First-principles data

Q: What does r2SCAN meta-GGA give for a (110) slab of Cs<sub>2</sub>NaTiBr<sub>6</sub> (roughly 8 Å in thickness, outermost Br sites occupied by I)?
A: The ionization energy is 4.93 eV.

Task: estimate the HSE06 hybrid DFT result for a (110)-oriented Ba<sub>4</sub>TeI<sub>4</sub> surface (#12) (slab thickness = 9.2 Å) (remark: doubtful: this k-mesh is coarse for a metal).
Answer: ionization energy 2.71 eV

Q: What does HSE06 hybrid DFT give for a (010)-oriented AgTlS surface (#62) (slab thickness = 6.5 Å)?
A: The ionization energy is 5.35 eV.

Q: What does r2SCAN+SOC give for a two-dimensional (2D) nanosheet of TiSnPtS<sub>6</sub> (#8) (N = 2 layers) (remark: doubtful)?
A: The ionization energy is 6.41 eV.

Task: estimate the r2SCAN meta-GGA result for the (100) surface of SrScSb (P4/nmm) (4.5 Å film).
Answer: ionization energy 2.92 eV

Q: What does GGA-PBEsol give for a (110)-oriented SrCaSi surface (#216) (slab thickness = 12.9 Å)?
A: The ionization energy is 3.14 eV.

Q: What does HSE03 give for a (100)-oriented Cs<sub>2</sub>PdHgCl<sub>6</sub> surface (#139) (slab thickness = 7.4 Å)?
A: The ionization energy is 6.85 eV.

Q: What does HSE06 hybrid DFT give for a (100)-oriented Ag<sub>2</sub>GeS<sub>3</sub> surface (#44) (slab thickness = 3.8 Å)?
A: The ionization energy is 6.19 eV.

Q: What does LAK give for a (010)-oriented SnSiGe<sub>2</sub> surface (#26) (H-capped slab of thickness 14.2 Å)?
A: The ionization energy is 4.34 eV.

Q: What does WC give for the point defect Cl<sub>Br</sub> in a sheet of ZrS<sub>2</sub>Br<sub>2</sub> (dopant: Cl, 6.25%) (remark: doubtful: the result may have an error that comes from the set-up or the analysis)?
A: The ionization energy is 6.08 eV.

Q: What does BEEF-vdW give for a (100)-oriented Ag<sub>5</sub>F<sub>4</sub>Br surface (#87) (slab thickness = 11.7 Å)?
A: The ionization energy is 5.67 eV.

Task: estimate the HSE06 hybrid DFT result for the point defect P<sub>S</sub> (next to 1 Cr and 2 In) in a sheet of InCrS<sub>3</sub> (1 in every 12 substituted) (remark: doubtful).
Answer: ionization energy 6.40 eV